Computed values

We ran r²SCAN ΔSCF on an O atom (of a hydroxyl; neighbours Ga at 1.87 Å (which has 4 O), Ga at 2.19 Å (5 O); H at 0.972 Å; 0.97 Å from the defect) at interstitial H (charge +1; as a hydroxyl; nearest metals Ga at 2.3 Å, Ga at 2.8 Å, Ga at 2.9 Å, Zn at 2.9 Å and Ga at 3.1 Å) in amorphous gallium zinc oxide with an atomic Ga:Zn ratio of 5:1 (remark: a learned potential made the glass; without the cell's charged background, about 0.2 eV higher per unit of positive charge) and found that its ΔBE(O 1s) relative to the O mean in the defect-free film is 1.38 eV.